{"formula": "single Hf adatom on the Rh(110) surface", "xc": "RPBE", "remark": "the same calculation in r2SCAN+rVV10 missed its lab check on barriers; the adatom is metastable, as it's lower once it enters or rearranges the surface", "minimum activation energy for surface diffusion by hopping [eV]": 0.265, "adatom migration barrier for hopping in the second most favorable direction [eV]": 1.616, "energy barrier for the exchange mechanism with a surface atom [eV]": 0.379}
{"formula": "the gas-phase oxidative addition IrCp + NH3 → IrH(NH2)Cp", "xc": "transition-state theory with Eckart tunneling on CCSD(T)//ωB97X-D3(BJ)", "remark": "the same calculation in ωB97M-V missed its lab check on rates; in ωB97M-V at 300 °C it's limited by collisions, so only an upper bound; needs a change of spin, so may be far slower; overstated, as the saddle lies below the reactants; may be far slower at low pressure; strong spin-orbit coupling is left out; its basis overbinds saddles with such heavy atoms, so the barrier is probably too low", "log10 of the high-pressure rate constant k∞ (cm³ molecule⁻¹ s⁻¹) on the triplet potential energy surface at T = 100 °C": -9.3, "log10 of the high-pressure rate constant k∞ (cm³ molecule⁻¹ s⁻¹) on the triplet potential energy surface at T = 200 °C": -9.2, "log10 of the high-pressure rate constant k∞ (cm³ molecule⁻¹ s⁻¹) on the triplet potential energy surface at T = 300 °C": -9.2, "log10 of the high-pressure rate constant k∞ (cm³ molecule⁻¹ s⁻¹) on the triplet potential energy surface at T = 400 °C": -9.1}
{"formula": "bond-breaking step HCOOH* → CHOH* + oxygen adatom on molybdenum (110) with a preadsorbed (CH3)3CN density of 2.9 nm⁻²", "case": "cell cross-section 1.75 nm^2", "xc": "optB88-vdW//rev-vdW-DF2", "remark": "the same calculation in rev-vdW-DF2 missed its lab check on clean surfaces' barriers", "transition-state energy relative to the adsorbed reactant [eV]": 0.34, "Ea of the reverse step, with the products adsorbed apart as the reference [eV]": 1.78}
{"formula": "Ge-H oxidation of Ge(GeH3)3-H (Ge cluster model) by H2SO5(aq)", "case": "concerted oxidation pathway, 3 extra explicit waters, 1 mol L⁻¹ pre-associated etchant", "xc": "LC-ωPBE-D3(BJ)/SMD//B3LYP-D4", "remark": "this method missed its lab check; the change with temperature is unreliable; B3LYP-D4 and ωB97M-V disagree, so the saddle may be misplaced; ωB97M-V's barriers for Ge and SiGe are far above those from measured etch rates", "log₁₀(k_TST/s⁻¹) per bond (80 °C, [preassociated etchant] = 1 M)": -7.2, "log₁₀(k_TST/s⁻¹) per bond (130 °C, [preassociated etchant] = 1 M)": -5.8}
{"formula": "MoO adsorbed on Si-terminated Mo3Si(110) with 14.8 × 10¹⁴ atoms/cm² of predeposited Si", "case": "cell cross-section 1.35 nm^2", "xc": "rev-vdW-DF2", "remark": "the surface itself rearranges; an adsorbed state may be short-lived; the layer has a lower arrangement that the search missed", "net Bader charge of the adsorbate [e]": -0.91, "change in work function due to adsorption [eV]": 0.06, "highest harmonic wavenumber of the adsorbate [cm-1]": 643}
{"formula": "amorphous In-Zn oxide (In:Zn = 5:1)", "case": "O atom (bonded to 3 In; 2.70 Å from the defect) at an O vacancy holding two H (charge 0; as two H on metals; the missing O was bonded to 3 In; nearest metals In at 1.8 Å, In at 2.2 Å, In at 2.3 Å, In at 3.1 Å and In at 3.3 Å)", "xc": "HSE06 on r²SCAN geometries", "remark": "such values missed their lab check; a learned potential made the glass; includes a lasting rearrangement of the glass", "¹⁷O NMR quadrupolar coupling parameter C_Q [MHz]": 5.19}
{"formula": "C", "sg": "Fd-3m", "case": "Re on C's site, charge +1, 2 unpaired electrons", "xc": "PBEsol (partly with r²SCAN force constants) + T-matrix", "remark": "not checked against measurements; leaves out scattering by the defect's spin or reorientation; from a small supercell, whose images affect the defect strongly", "lowest resonance frequency in phonon scattering from the phase shifts, including broad resonances [THz]": 4.2}
{"formula": "bare tetragonal SrTiO3(001), TiO2-ended", "case": "ordered monolayer of C6H6O (R-OH → RO* + H*, R = phenyl, H* on a surface anion), Γ = 3.3 molecules nm⁻², 1/cell", "xc": "rev-vdW-DF2", "remark": "this kind of calculation missed its lab check", "d_SAM (top uncoated-surface atom to top adsorbate atom, excl. H) [Å]": 4.4}